We ran PBEsol+U+V (U and V by linear response) on Cr3FeMn2O8 (R-3m) (element: Cr) and found that its maximum local magnetic moment (PBEsol+U+V) is 4.03 μB.

We ran PBEsol+U+V (U and V by linear response) on double perovskite IrLa2NiO6 (element: Ir) and found that its maximum local magnetic moment (PBEsol+U+V) is 1.70 μB.